Calculated properties

RPBE//rev-vdW-DF2 predicts that the reaction CH3CHOH* → CH3CHO* + H* on Mo(110) (remark: not checked against measurements) has a reaction energy (each species adsorbed separately) of -1.15 eV. r2SCAN+rVV10//rev-vdW-DF2 predicts that Ru(acac)(CO)₂* dissociation on Ru(10-15) (forming Ru(CO)₂* + acac*) (acac: acetylacetonate) (remark: this method puts whole depositions too far uphill) has a reaction energy (each species adsorbed separately) of -0.50 eV. rev-vdW-DF2//r2SCAN+rVV10 gives the reaction O-H* + O-Ru(C5H5)* → (O)2Ru* + CpH (later ligand exchange; following O-H* + RuCp2 → O-Ru(C5H5)* + CpH; the grafted Ru is bonded to one O and one OH of the surface) on amorphous SiO₂ with 4.1 OH/nm² (1.45 nm² surface cell) (remark: not checked against measurements; one patch of a glass that a learned potential made) a reaction energy (to the separated products, at the best site found) of 3.78 eV.